Calculated properties

PBEsol on r²SCAN geometries run on Nb4N3 in I4/mmm, Pd migration by the vacancy mechanism, on Nb's site, paired with a vacancy of Nb, rich limits set by the pure elements or spontaneous vacancies, ignoring other compounds (remark: the same calculation in r2SCAN missed its lab check; diffusion in real samples may be far faster) finished: E_a for diffusion, equilibrium c_v, Nb-rich = 5.28 eV, E_a for diffusion, equilibrium c_v, N-rich = 3.25 eV